{"formula": "Ta2Nb4Mo5W", "sg": "I4/mmm", "xc": "DFT (r2SCAN)", "DOS near EF (about ±0.4 eV) [states/eV per atom]": 0.721, "Γ-point frequency of the computational cell's topmost phonon branch [cm^-1]": 254.4, "enthalpy of mixing ΔH_mix from the P4/mmm end members TaNb2Mo3 and TaNb2W3 [meV per atom]": -0.953}
{"formula": "Al6MoWCo4", "sg": "I4/mmm", "xc": "DFT-LDA", "DOS near EF (about ±0.4 eV) [states/eV per atom]": 0.674, "highest spin magnetic moment among all atomic sites [μ_B]": 0.000}
{"formula": "InBiS2", "sg": "C2/m, #12", "case": "pressurized to 2 GPa", "xc": "optB88-vdW", "DOS near EF (about ±0.4 eV) [states/eV per atom]": 0.135}
{"formula": "NiSn", "sg": "P63/mmc", "xc": "BEEF-vdW", "DOS near EF (about ±0.4 eV) [states/eV per atom]": 0.548}
{"formula": "V5Ni", "sg": "P-1, #2", "xc": "HSE12", "DOS near EF (about ±0.4 eV) [states/eV per atom]": 0.584}
{"formula": "MgHfPd2", "sg": "Cmmm", "xc": "DFT (PBEsol)", "DOS near EF (about ±0.4 eV) [states/eV per atom]": 0.601}
{"formula": "Sc3AlSi2", "sg": "Immm, #71", "xc": "vdW-DF3-opt2", "DOS near EF (about ±0.4 eV) [states/eV per atom]": 0.568}
{"formula": "IrSn2", "sg": "Fm-3m", "xc": "DFT (PBEsol)", "DOS near EF (about ±0.4 eV) [states/eV per atom]": 0.446}
{"formula": "Hf8In", "sg": "I4/mmm", "xc": "hybrid DFT (HSE06)", "DOS near EF (about ±0.4 eV) [states/eV per atom]": 0.697}
{"formula": "Ge3P4", "sg": "Fd-3m, #227", "xc": "DFT (r2SCAN)", "DOS near EF (about ±0.4 eV) [states/eV per atom]": 0.459}
{"formula": "VAu", "sg": "P4/mmm, #123", "xc": "DFT (PBEsol)", "DOS near EF (about ±0.4 eV) [states/eV per atom]": 1.188, "Γ-point frequency of the computational cell's topmost phonon branch [cm^-1]": 235.9}
{"formula": "Li", "sg": "Im-3m", "xc": "vdW-DF2", "DOS near EF (about ±0.4 eV) [states/eV per atom]": 0.486}